crystal, space group, functional, maximum local magnetic moment [μ_B], saturation magnetization [T], E(lowest non-FM order) − E(FM) [meV per magnetic atom]
InMo(BO3)2, C2/c, r²SCAN, 1.76, 0.00, -15.5
NiP2Se7, P-1, r2SCAN+rVV10, 1.32, 0.00, -7